DFT results

* hcp silver, (0001)-plane biaxial strain: -0.75%: EAM (force field) lowest optical phonon at the zone centre (negative if imaginary) 76.50 cm⁻¹
* NbW4GeSi9 (space group I4mm, tetragonal): MACE-MPA-0 (machine-learned potential) lowest optical phonon at the zone centre (negative if imaginary) 64.48 cm⁻¹
* ordered Na0.75Li0.25Br (space group P-43m, cubic): PET-OMAD-S (machine-learned potential) lowest optical phonon at the zone centre (negative if imaginary) 31.01 cm⁻¹
* NbVGa6 (space group C2/m, monoclinic): MACE-MPA-0 (machine-learned potential) lowest optical phonon at the zone centre (negative if imaginary) 85.23 cm⁻¹